{"compound": "a rearranged form of α-cristobalite SiO2(101) with NH2, after replacing 0.6 NH2 per nm² by Cl", "system": "1.63 nm² cell", "method": "r2SCAN+rVV10", "remark": "from a provisional projection; the surface is metastable, as it has a lower form", "mean ICOHP per Cl-Si bond, added Cl with 1 Si neighbors [eV]": -7.83, "average Cl–Si ICOBI of added Cl atoms coordinated to 1 Si": 0.86}
{"compound": "Si(100)-(2×1), with one OH and one H on each dimer, and every OH on the same side of the row, after replacing 1.7 OH per nm² by Cl", "system": "1.18 nm² cell", "method": "r2SCAN+rVV10", "remark": "from a provisional projection", "mean ICOHP per Cl-Si bond, added Cl with 1 Si neighbors [eV]": -6.66, "average Cl–Si ICOBI of added Cl atoms coordinated to 1 Si": 0.84}
{"compound": "initially bare β-Si3N4(10-10), after adsorbing 3.0 Cl per nm²", "system": "1.32 nm² cell", "method": "r2SCAN+rVV10", "remark": "a rebuilt layer, which a real surface needn't reach; from a provisional projection", "mean ICOHP per Cl-Si bond, added Cl with 1 Si neighbors [eV]": -7.85, "average Cl–Si ICOBI of added Cl atoms coordinated to 1 Si": 0.89}
{"compound": "4H-SiC(0001), with one H on each top Si atom, after adsorbing 2.0 HCl per nm²", "system": "surface unit cell of 0.98 nm²", "method": "r2SCAN+rVV10", "remark": "a rebuilt layer, which a real surface needn't reach; from a provisional projection; on the hexagonally stacked one of this polytype's two terraces", "mean ICOHP per Cl-Si bond, added Cl with 1 Si neighbors [eV]": -7.37, "average Cl–Si ICOBI of added Cl atoms coordinated to 1 Si": 0.86}